An iridium interstitial in β-trisilicon tetranitride (P6_3/m) (charge 0, spin 1/2, about C1 symmetry, nucleus: Si with 4 N at 1.73 to 1.75 Å, 3.18 Å from the atom with the most spin) was studied in DD-PBE0 on HSE06 geometries (remark: the isotropic part lacks core polarization), where its A_iso(²⁹Si) equals 1.83 MHz and its anisotropic ²⁹Si hyperfine constant b (A∥ = a + 2b) equals -0.47 MHz.

Within r2SCAN on HSE06 geometries, scandium incorporated on the silicon sublattice next to a carbon monovacancy in 4H-carborundum (4H polytype, charge 0, spin 1/2, on the hexagonal site of C and the quasi-cubic site of Si, about Cs symmetry, nucleus: Si with 4 C at 1.88 to 1.89 Å, 3.01 Å from the atom with the most spin, mean of 2 alike) (remark: the isotropic part lacks core polarization) is found to have an A_iso(²⁹Si) of -16.9 MHz and an anisotropic ²⁹Si hyperfine constant b (A∥ = a + 2b) of -1.79 MHz.

Within DD-PBE0 on HSE06 geometries, a substitutional indium impurity next to a substitutional selenium impurity in diamond cubic elemental silicon (charge 0, spin 1/2, about C3v symmetry, nucleus: Si with 4 Si at 2.35 to 2.36 Å, 5.82 Å from the atom with the most spin, mean of 3 alike) (remark: probably depends on the cell's size; the isotropic part lacks core polarization) is found to have an A_iso(²⁹Si) of -17.2 MHz and an anisotropic ²⁹Si hyperfine constant b (A∥ = a + 2b) of -0.29 MHz.